optB88-vdW gives Pb4Se2STe (Cmmm) (remark: doubtful) a hole effective mass (harmonic mean over directions) of 0.127 mₑ. OFR2 predicts that LaPt2ZnSi2 (P-3m1) has an electronic density of states near the Fermi level (within about 0.2 eV) of 0.448 states/eV per atom.